DFT results

Measurements on NiSi (Pnma) find a work function of 4.84 eV (approximate value). According to PBEsol, a (110) slab of MnP-type NiSi (#62) (8.4 Å film) has a WF of 4.68 eV.
According to PBE, a (100) slab of VW3Ge2Si6 (#12) (7.9 Å film) has a WF of 4.46 eV.
At the PBEsol level, a two-dimensional (2D) nanosheet of CrSeTe (#156) (2 layers) (remark: doubtful) shows a WF of 5.04 eV.
At the PBEsol level, a (10-11) slab of Au4Cu (#166) (5.0 Å film) shows a WF of 5.33 eV.
According to WC, a (100) slab of epsilon-Cu3Sn (#59) (4.3 Å film) has a WF of 4.50 eV.
Experimentally, TaC (Fm-3m) has a work function of 3.8 eV. At the PBEsol level, a (110) slab of rocksalt TaC (9.5 Å film) shows a WF of 4.07 eV.
At the PBEsol level, a two-dimensional (2D) nanosheet of Sn2S2TeSe (remark: doubtful) shows a WF of 5.48 eV.
At the r2SCAN level, the (001) surface of rock-salt ScSe (Fm-3m) (16.2 Å film) shows a WF of 3.15 eV.
At the PBEsol level, a (001) slab of MgFe2O3 (#139) (19.3 Å film) shows a WF of 3.29 eV.
According to PBEsol, a (100) slab of CaGa (#63) (3.9 Å film) has a WF of 2.37 eV.
According to revPBE, Mg_Cr in a sheet of CrCl3 (1 in 8) has a WF of 6.83 eV.
At the r2SCAN level, a (11-20) slab of Ti3NbAl2C2 (#156) (4.6 Å film) shows a WF of 3.75 eV.
At the PBE+rVV10L level, a (001) slab of beta-SbO2 (#15) (9.2 Å film) shows a WF of 5.31 eV.
According to PBEsol, the (10-10) surface of WTiN2 (P-3m1) (7.4 Å film) has a WF of 4.38 eV.
According to LDA, a (010) slab of NiSb2 (#58) (15.7 Å film) has a WF of 4.66 eV.
At the LDA level, a (001) slab of orthorhombic MnP (#62) (11.7 Å film) shows a WF of 5.13 eV.
At the PBE level, the (100) surface of SnGe (C2/m) (16.1 Å film) shows a WF of 4.19 eV.
According to PBEsol, a (110) slab of AgSn2 (#139) (4.6 Å film) has a WF of 4.28 eV.
According to PW91, a (100) slab of NbGeSb (#129) (9.2 Å film) has a WF of 4.38 eV.
Experimentally, ZrC (Fm-3m) has a work function of 3.8 eV. According to PBEsol, the (001) surface of rock-salt ZrC (Fm-3m) (18.8 Å film) has a WF of 4.10 eV.
In the lab, the (001) surface of Ag (Fm-3m) shows a work function of 4.64 eV (fcc, single crystal, (001) face). At the LDA level, a (001) slab of Ag (#225) (12.0 Å film) shows a WF of 4.67 eV.
According to PBE, the (010) surface of NiCu2 (Immm) (5.4 Å film) has a WF of 4.76 eV.
According to PBE, a (100) slab of K2Au3 (#71) (4.8 Å film) has a WF of 3.46 eV.
At the r2SCAN level, a (10-10) slab of hexagonal ReB2 (10.1 Å film) shows a WF of 4.70 eV.
At the r2SCAN level, a (10-10) slab of NbReSi (#189) (5.9 Å film) shows a WF of 4.49 eV.
At the PBE level, the (100) surface of LaAuAl3 (I4mm) (8.7 Å film) shows a WF of 4.01 eV.
According to r2SCAN, the (0001) surface of Nb3S4 (P63/m) (5.0 Å film) has a WF of 4.29 eV.
According to PBE+D3(BJ), a two-dimensional (2D) nanosheet of HfTe2 (#164) (2 layers) has a WF of 4.76 eV.
According to PBEsol, the (010) surface of Ga2AlAs2Sb (Imm2) (6.2 Å film) (remark: doubtful) has a WF of 4.82 eV.
At the r2SCAN level, a (100) slab of NbTiO4 (#119) (5.9 Å film) shows a WF of 3.45 eV.
In experiments on Ti2O3 (R-3c), the work function is 3.9 eV (single crystal, (10-12) face, UHV cleaved). According to RPBE, a (0001) slab of alpha-Ti2O3 (6.9 Å film) has a WF of 2.45 eV.
According to LDA, a (0001) slab of D019 Ti3Ga (#194) (6.9 Å film) has a WF of 4.23 eV.